First-principles data

Q: What does DFT (r2SCAN) give for a (120) slab of LuFe4Ge2 (Pnnm, No. 58)?
A: The surface energy per unit area is 1.7 J m⁻².

Q: What does DFT (r2SCAN) give for a (100) slab of Na2BaGeO4 (I-42m, No. 121)?
A: The surface energy per unit area is 0.8 J m⁻².

Q: What does r2SCAN+rVV10 give for the (01-18) surface of ZnAlAsS (R3m)?
A: The surface energy per unit area is 0.8 J m⁻².

Task: estimate the DFT (r2SCAN) result for a (100) slab of Cu2SiSeS2 (Imm2, No. 44).
Answer: surface energy per unit area 0.3 J m⁻²

Q: What does DFT (r2SCAN) give for a (110) slab of Ag2HgSiSe4 (I-42m, No. 121) (remark: perhaps lowered by a distortion)?
A: The surface energy per unit area is 0.3 J m⁻².

Task: estimate the r2SCAN+rVV10 result for a (111) slab of half-Heusler TiPdSn.
Answer: surface energy per unit area 1.9 J m⁻²

Q: What does r2SCAN+rVV10 give for a (111) slab of Cs3SbI (C2/m, No. 12)?
A: The surface energy per unit area is 0.2 J m⁻².

Task: estimate the DFT (r2SCAN) result for a (131) slab of SrNi5As3 (Cmcm, No. 63) (spin polarisation off).
Answer: surface energy per unit area 1.2 J m⁻²

Task: estimate the DFT (r2SCAN) result for a (101) slab of PbMg3Ga8Sn4N16 (I-4m2, No. 119) (remark: may be polar).
Answer: surface energy per unit area 1.5 J m⁻²

Q: What does DFT (r2SCAN) give for a (110) slab of CrMn8Ni9Al18 (C2/m, No. 12)?
A: The surface energy per unit area is 1.9 J m⁻².

Task: estimate the DFT (r2SCAN) result for a (113) slab of LiHfAl6 (P4/mmm, No. 123).
Answer: surface energy per unit area 1.1 J m⁻²

Task: estimate the DFT (r2SCAN) result for a (110) slab of Ce2Cu2Zn (C2/m, No. 12).
Answer: surface energy per unit area 0.9 J m⁻²